Calculated properties

Q: What does transition-state theory with Eckart tunneling on ωB97M-V//ωB97X-D3(BJ) give for the gas-phase proton-transfer reaction RuHF4 + H2 → RuH2F3 + HF (remark: this method missed its lab check on rates; a lower saddle may exist; one step's saddle wasn't found in DFT; needs a change of spin, so may be far slower)?
A: The log10 of the rate constant in cm³ molecule⁻¹ s⁻¹ (100 °C, quartet path, high-pressure limit) is -30.3, the log10 of the rate constant in cm³ molecule⁻¹ s⁻¹ (200 °C, quartet path, high-pressure limit) is -27.2, the log10 of the rate constant in cm³ molecule⁻¹ s⁻¹ (300 °C, quartet path, high-pressure limit) is -24.8 and the log10 of the rate constant in cm³ molecule⁻¹ s⁻¹ (400 °C, quartet path, high-pressure limit) is -22.9.

Q: What does DD-r²SCAN give for the S(O)–V(O) complex in theta-Al2O3 (in the energetically most favorable arrangement on its migration route) (remark: not checked against measurements)?
A: The relaxation volume (charge 0) is 8.0 Å³.

Q: What does RPBE on rescaled r²SCAN geometries give for an added nitrogen atom in amorphous Ru72B28 (in one cell, at the highest saddle of the easiest endless path, with nearby atoms Ru 1.88, Ru 1.90, Ru 1.93, Ru 1.97, Ru 2.32 Å away, without zero-point energy) (remark: not checked against measurements; for H in metallic glasses such barriers are mostly above the measured ones; a learned potential made the glass)?
A: The activation energy of permeation (per atom, from N2 gas) is 2.34 eV and the activation energy of diffusion is 1.54 eV.

Task: estimate the RPBE//rev-vdW-DF2 result for the reaction Al(CH3)2Cl* → Al(CH3)Cl* + CH3* on Al-terminated γ-TiAl(110) precovered with 4.4 N(CH3)2 per nm² (1.37 nm² surface supercell) (remark: it binds differently on the clean surface).
Answer: energy of the transition state less that on the clean surface, both relative to the gas 3.21 eV

Q: What does TASK give for an In-vacancy defect near the interface of pseudomorphically strained In0.5Ga0.5As on InP(001) (5.1 Å from interface 1 on the In0.5Ga0.5As side, site with 4 As neighbors) (remark: one site in one model; one charge is only metastable; the defect moves or rebonds away from this site; not converged with the cell's size; the same calculation in HSE06 missed its lab check)?
A: The transition level above valence band of In0.5Ga0.5As (+3/+1) is -0.14 eV and the transition level above valence band of In0.5Ga0.5As (+2/+1) is -0.40 eV.

Q: What does hybrid DFT (HSE06) give for interstitial C next to interstitial C in 4H-SiC in P63mc (in its lowest form at each charge) (remark: not checked against measurements)?
A: The change in formation energy at a hydrostatic volume change of -1.5% (charge +1, Fermi level at the valence band top) is 445 meV, the change in formation energy at a hydrostatic volume change of +1.5% (charge +1, Fermi level at the valence band top) is -431 meV, the change in formation energy at -2% biaxial strain in the (001) plane (charge +1, Fermi level at the valence band top) is 1597 meV, the change in formation energy at +2% biaxial strain in the (001) plane (charge +1, Fermi level at the valence band top) is -1342 meV, the change in formation energy at -1% strain under uniaxial stress along [100] in the most favourable orientation (charge +1, Fermi level at the valence band top) is 113 meV and the change in formation energy at +1% strain under uniaxial stress along [100] in the most favourable orientation (charge +1, Fermi level at the valence band top) is -377 meV.

Q: What does DFT (r2SCAN) give for a free-standing 1.34 nm diameter [100] nanowire of Ru2Al3 in I4/mmm (32 atoms per repeat, as Al19Ru13, 300 K, current along the wire, by projection on atomic spheres) (remark: magnetic here, unlike the bulk, perhaps spuriously; its moments gain little, and may vanish with more k-points; another spin state competes)?
A: The share of the ballistic conductance (on the undercoordinated atoms) is 84.0 %.

Q: What does DFT (r2SCAN) give for an O atom (bonded to 2 In and 1 Zn; 3.67 Å from the defect) at an O vacancy holding two H (charge +2; as one H on metal and a hydroxyl; the missing O was bonded to 1 In, 2 Ga and 1 Zn; nearest metals Ga at 1.8 Å, Ga at 2.3 Å, In at 2.4 Å, Zn at 2.8 Å and Ga at 3.4 Å) in amorphous In-Ga-Zn oxide (In:Ga:Zn = 2:3:1) (remark: such values missed their lab check; a learned potential made the glass)?
A: The quadrupole coupling C_Q of ¹⁷O is 7.12 MHz and the field-gradient asymmetry η is 0.63.

Task: estimate the hybrid DFT (HSE06) result for Mo on Ge's site in diamond-cubic Ge in Fd-3m (at the measured lattice, charge 0, spin 1, about Td symmetry, nucleus: Ge with 3 Ge at 2.45 Å and 1 Mo at 2.49 Å, 2.49 Å from the atom with the most spin, mean of 4 alike) (remark: the isotropic part lacks core polarization).
Answer: principal ⁷³Ge hyperfine value (smallest in size) 16.9 MHz, principal ⁷³Ge hyperfine value (middle in size) 16.9 MHz and principal ⁷³Ge hyperfine value (largest in size) 20.5 MHz

Task: estimate the LAK on r²SCAN geometries result for a Ga atom (neighbours O at 1.86, 1.90, 1.99, 2.11, 2.22 and 2.22 Å; nearest metal Ga at 2.89 Å; 5.14 Å from the defect) at an O vacancy holding one H (charge 0; as H on metal; the missing O was bonded to 3 Ga; nearest metals Ga at 2.0 Å, Ga at 2.0 Å, Ga at 2.1 Å, Ga at 3.2 Å and Ga at 3.4 Å) in gallium zinc oxide (amorphous, 5 Ga per 1 Zn) (remark: a learned potential made the glass; it may ionize in a larger cell; this form is never the stable one in HSE06).
Answer: net s spin on the atom (in its PAW sphere) 0.009 electrons, net p spin on the atom (in its PAW sphere) 0.005 electrons and net d spin on the atom (in its PAW sphere) 0.000 electrons

Q: What does r²SCAN+rVV10 + harmonic transition-state theory on rescaled rev-vdW-DF2 geometries and vibrations give for inward diffusion of B at the Si/Ti-terminated Ti5Si3(0001) surface (2.1 B atoms/nm², from its most stable site on the surface to that up to 2.15 Å deep) (remark: not checked against measurements; the slab may have a lower magnetic state)?
A: The log10 of the rate constant in s⁻¹ (200 °C) is 10.0, the log10 of the rate constant in s⁻¹ (300 °C) is 10.5 and the log10 of the rate constant in s⁻¹ (400 °C) is 10.9.

Q: What does HSE06 on r²SCAN geometries give for an O atom (bonded to 1 In and 2 Ga; 2.94 Å from the defect) at an O vacancy with two H 3.5 and 4.1 Å away (charge 0; as two H on metals; the missing O was bonded to 1 In and 2 Ga; the metals nearest to the vacant site are Ga at 2.0 Å, In at 2.0 Å, Ga at 2.3 Å, In at 3.0 Å and In at 3.5 Å) in indium gallium oxide (amorphous, 1 In per 2 Ga) (remark: such values missed their lab check; a learned potential made the glass)?
A: The quadrupole coupling C_Q of ¹⁷O is 5.87 MHz.

Q: What does r²SCAN molecular dynamics give for the recoil ejection of Hf from the surface of HCl-modified a-HfO2 (2.5 HCl per nm² added to the bare surface) (kick along the outward normal to the Hf atom, which has 5 Hf-O and 2 Hf-Cl bonds to the surface and lies 1.56 Å below the highest atom, 1.19 nm² cell at 0 K, one trajectory after a recoil of 19.06 eV, the departing fragment being the kicked atoms with any ligands that hung on them, less any that have broken away) (remark: may be off, as the trajectory didn't conserve energy well; a learned potential made the glass)?
A: The kinetic energy of the departing fragment along the normal (at 11.8 fs) is 17.38 eV, the kinetic energy of the departing fragment along the normal (at 23.8 fs) is 14.55 eV, the kinetic energy of the departing fragment along the normal (at 37.3 fs) is 11.64 eV, the kinetic energy of the departing fragment along the normal (at 52.3 fs) is 8.47 eV, the kinetic energy of the departing fragment along the normal (at 70.3 fs) is 5.15 eV and the kinetic energy of the departing fragment along the normal (at 95.8 fs) is 2.60 eV.

Task: estimate the r²SCAN+rVV10 result for the reaction Zr* + 4 F* + Hdmae(g) → ZrF3(dmae)(g) + HF(g) (dmae = 2-dimethylaminoethoxide) at the added Zr atom (originally bonded to 6 F) on β-ZrF4(100) with one ZrF4 adunit (surface unit cell of 1.54 nm²) (remark: this method missed its lab check on which materials etch).
Answer: overall reaction energy per atom removed 1.75 eV

Task: estimate the DFT (r2SCAN) result for the bound C–vacancy pair, with the vacancy on the N site, in TiN in Fm-3m, cubic (C at a site neighboring 6 Ti) (remark: not checked against measurements).
Answer: binding energy of interstitial C to the vacancy (positive if they attract, without zero-point energy) 7.12 eV and binding energy of interstitial C to the vacancy (positive if they attract, with zero-point energy) 7.12 eV

Q: What does r²SCAN+rVV10 give for initially bare Nb(110), after adsorbing 9.8 Br per nm² (0.92 nm² cell) (remark: from a provisional projection)?
A: The mean ICOHP of the intact back bonds to Nb before the modification (surface Nb bonded to 3 Br of the added atoms) is -2.13 eV and the mean ICOHP of the intact back bonds to Nb after the modification (surface Nb bonded to 3 Br of the added atoms) is -1.81 eV.

Q: What does r²SCAN on HSE06 geometries give for Mg on Ga's site next to Mn on Ga's site in wurtzite GaN in P63mc (charge 0, spin 3/2, about Cs symmetry, nucleus: N with 1 Mn at 1.81 Å, 2 Ga at 1.97 to 1.98 Å and 1 Mg at 2.12 Å, 1.81 Å from the atom with the most spin) (remark: in a test radical the isotropic part was over 25% off the all-electron value)?
A: The isotropic ¹⁴N hyperfine coupling a is -2.41 MHz and the axial ¹⁴N hyperfine coupling b (A∥ = a + 2b) is -1.68 MHz.

Task: estimate the r²SCAN on r²SCAN+rVV10 geometries result for a C atom (in a molecule with no bond to the surface; bonded to 3 H and Si; one of 3 alike) of intact adsorbed SiMe3(OEt) on Si(100)(2×1) with 0.5 ML OH and 0.5 ML H paired on each dimer, with OH confined to one side of the row (at a coverage of 0.85/nm²) (remark: the surface is metastable, as it has a lower form).
Answer: Bader charge of C (ground state) -0.73 e, Bader charge of C (with the core hole, counting its charge) -1.38 e, adsorbate's gain of Bader electrons with the core hole (which overstates the charge transfer) 0.05 and range of the initial-state C 1s shifts over the like atoms (highest less lowest) 0.39 eV

Q: What does r²SCAN+rVV10 give for an unsupported (101) nanosheet comprising 8 cationic layers of orthorhombic Pbcn-Hf0.5Zr0.5O2 (indexed using lattice parameters 4.9, 5.7 and 5.2 Å, alternating planes of hafnium and zirconium, uptake of 3 H2O per 41 Å² cell on each face) (remark: not checked against measurements)?
A: The spacing between cation layers 1 and 2 (counted from the surface, mean of both faces) is 1.853 Å, the spacing between cation layers 2 and 3 (counted from the surface, mean of both faces) is 1.768 Å, the spacing between cation layers 3 and 4 (counted from the surface, mean of both faces) is 1.808 Å and the spacing between cation layers 4 and 5 (counted from the surface, mean of both faces) is 1.783 Å.

Task: estimate the DFT (r2SCAN) result for O-site-doped In2O3 (Ia-3) with [Cl]/([Cl] + [O]) = 1.04% (4.8×10²⁰ cm⁻³) (periodically repeated neutral dopants, lattice constants fixed at the undoped r2SCAN values, no SOC) (remark: not checked against measurements).
Answer: band velocity relative to the undoped band's (corrected for the array's band folding, at the Fermi surface) 1, spectral weight kept by the unfolded band (at the Fermi surface) 99 %, share of the band on Cl (at the Fermi surface) 0.4 % and share of the band on the replaced atom before doping (at the Fermi surface) 0.4 %

Q: What does r²SCAN+rVV10//rev-vdW-DF2 give for SiHCl3 adsorbed on Si-terminated CoSi2(111) precovered with 3.4 (EtCp) per nm² (1.49 nm² surface supercell) (remark: the same calculation in rev-vdW-DF2 missed its lab check on clean surfaces; the layer has a lower arrangement that the search missed)?
A: The adsorption energy (negative if bound) is -0.44 eV.

Q: What does PBE0-D3(BJ)//ωB97X-D3(BJ) give for the gas-phase protolysis Ir(CH2CHCHCH2)Cp + HI → Ir(CH2CHCHCH2)I + CpH (remark: the same calculation in ωB97M-V missed its lab check on transition metals' reaction enthalpies)?
A: The reaction enthalpy at 298 K is 82.2 kJ/mol.

Q: What does RPBE//rev-vdW-DF2 give for the surface reaction P(CH3)2* → PCH3* + CH3* on η2 CuAl(001) (Al/Cu termination, b < c < a setting)?
A: The activation barrier from the adsorbed reactant is 1.84 eV.

Task: estimate the PBEsol ΔSCF on HSE06 geometries result for an N atom (bonded to 3 Si at 1.70 to 1.86 Å; 1.9 Å from the defect's centre; 3.6 Å into the amorphous Si3N4 from the interface at the N face (000-1) of Al0.25Ga0.75N) at a Si dangling bond (backed by three N) (charge -1; 5.2 Å into the amorphous Si3N4 from the interface at the N face (000-1) of Al0.25Ga0.75N) in a stack of Si3N4/Al0.25Ga0.75N (polar faces) (remark: atoms' shifts narrowly missed their lab check; one small model of the interface; includes this model's interface dipole).
Answer: core-level N 1s binding-energy shift (relative to the mean line inside the Al0.25Ga0.75N without the defect) -1.21 eV, initial-state part of the N 1s shift (relative to the mean line inside the Al0.25Ga0.75N without the defect) -1.65 eV and final-state (screening) part of the N 1s shift (relative to the mean line inside the Al0.25Ga0.75N without the defect) 0.44 eV

Task: estimate the r²SCAN with HSE06 band edges result for As(La) in cubic La2O3 in Ia-3, cubic (Wyckoff 8a site, 6-fold coordinated by O, mean neighbour distance 2.45 Å) (remark: a further charge may be stable).
Answer: highest stable charge 2 e and lowest stable charge 0.00 e

Task: estimate the hybrid DFT (HSE06) result for Ga on Mg's site next to a vacancy of Mg in MgO in Fm-3m (in its lowest form at each charge) (remark: the supercell may bias an open shell's anisotropy; not checked against measurements).
Answer: lowest principal value of the elastic dipole (positive if it expands the crystal) (charge +1, Fermi level at the valence band top) -0.6 eV, middle principal value of the elastic dipole (positive if it expands the crystal) (charge +1, Fermi level at the valence band top) 1.1 eV and highest principal value of the elastic dipole (positive if it expands the crystal) (charge +1, Fermi level at the valence band top) 2.3 eV

Task: estimate the DFT (r2SCAN) result for the 13 O atoms (those within 4 Å of the defect) at an O vacancy holding one H (charge +1; as H on metal; the missing O was bonded to 2 In and 1 Zn; nearest metals Zn at 1.9 Å, In at 2.2 Å, In at 2.5 Å, Zn at 3.2 Å and In at 3.2 Å) in indium zinc oxide (amorphous, 5 In per 1 Zn) (remark: not checked against measurements; a learned potential made the glass; without the cell's charged background, about 0.2 eV higher per unit of positive charge).
Answer: mean initial-state O 1s binding-energy shift (relative to the same atoms without the defect) 0.10 eV

Q: What does harmonic transition-state theory on RPBE//rev-vdW-DF2 give for HCOOH* → HCOO* + H* on Rh(111) with 1.3 hfac ligands per nm² preadsorbed (1.57 nm² cell, hfac: hexafluoroacetylacetonate) (remark: any barrier to entering the layer is left out)?
A: The log10 of the reaction probability per collision from the gas (300 °C, if the layer doesn't block it) is -7.5.

Q: What does hybrid DFT (HSE06) give for interstitial Mn in zinc-blende BP in F-43m (remark: a lower state may be missing; less sure for a partly filled d or f shell; a charge may not be stable; this method missed its lab check)?
A: The transition level above valence band (+2/+1) is 0.23 eV and the transition level below conduction band (+2/+1) is 1.73 eV.

Q: What does PBE0-D3(BJ)/SMD//B3LYP-D4 give for Ga-As bond breaking by H3PO4(aq) in GaAs modeled as a Ga(OH)2(H2O)-AsH2 cluster (3 added explicit waters, c(etchant) = 1 mol/L, via initial addition of the new group to the metal) (remark: this method missed its lab check; includes the metal's uptake of water; the metal may hold too few waters)?
A: The Gibbs energy of the second intermediate relative to the separated reactants (with the bond whole and a new group other than water on the metal, 25 °C) is 1.3 kJ/mol.

Task: estimate the CCSD(T)//ωB97X-D3(BJ) result for gas-phase dissociative attachment (e + W(CO)3(PH3) → PH3 + W(CO)3⁻) (remark: not checked against measurements).
Answer: thermochemical threshold energy at 0 K -0.36 eV

Task: estimate the ωB97M-V/C-PCM//B3LYP-D4 result for the aqueous cleavage of the Si-O bond of Si(OH)2-O in the ring Si(OH)2O(SiH2O) (a cluster model of strained SiO2) by F⁻ with NH4⁺ (3 further explicit waters, etchant at 1 mol/L, its parts already together, associative path) (remark: this method missed its lab check).
Answer: Gibbs energy barrier at 25 °C (largest rise from the reactants or any minimum reached first) 19.1 kJ/mol and log10 of the Eyring rate per bond in s⁻¹ (25 °C, 1 mol/L of preassociated etchant) 9.4